Calculated properties

With r2SCAN, we obtain for rock-salt ScN (space group Fm-3m) a harmonic volumetric heat capacity at 298 K (r2SCAN) of 2.73 MJ/(m³·K).